DFT results

Pd3Mn3AsP2 (space group P-62m) | PET-OMat-S (machine-learned potential) | E_f: -0.34 eV per atom
MgO (space group F-43m) | DFT (PBE) | E_f: -2.57 eV per atom; vs experimental value: MgO (periclase): formation enthalpy = -143.81 kcal/mol (single crystal, 298.15 K, macrocrystal)
CsCl-type ruthenium monosilicide (space group Pm-3m) | DFT (LDA) | E_f: -0.70 eV per atom; vs experimental value: RuSi (phase not stated): formation enthalpy = -84.5 kJ/mol, or -0.438 eV/atom (298 K)
WNbS3Se (space group P3m1) | PBE+D3(BJ) | E_f: -0.95 eV per atom